DFT results

ScAlCl6 (R3), sheet, 2 layers by rev-vdW-DF2 -> EA 4.38 eV
barium pyrovanadate (No. 12), (110) facet, 18.5 Å film by PET-OMAD-S (machine-learned potential) (remark: doubtful: the cells may differ in a second way, such as a distortion that only some of them made, so their differences needn't come from the stated change) -> surface energy γ 0.40 J/m²
TaRhSi (Pnma), (100) surface, 9.5 Å film by r2SCAN+D3(BJ) -> D(E) averaged from about 0.2 eV below to about 0.2 eV above EF 0.354 states/eV per atom
Cd5S3Te2 (Imm2), (100) surface, 4.3 Å film by DFT (r2SCAN) -> surface energy γ 0.29 J/m²